Simulation summary

We ran PBEsol ΔSCF on r2SCAN+rVV10 geometries on a surface Zr atom (bonded to 6 O, and to N of the adsorbate; 1.5 Å below the adsorbate-free surface's top heavy atom) beside the adsorbed product of the step O-Hf(NMe2)3* + H2O → O-Hf(NMe2)2(OH)* + HNMe2 (earlier: Hf(NMe2)4 binds at O-H and loses NMe2 as HNMe2) on monoclinic ZrO2(-111) hydroxylated to 4.5 bridged OH groups/nm² (surface coverage 0.75 nm⁻²) (remark: its lab check passed, but had no case like this; the product may have lower forms; less sure for a transition metal in a compound) and found that its zirconium 3d5/2 core-electron binding energy shift (ΔCEBE) from the same level in the substrate is -0.08 eV.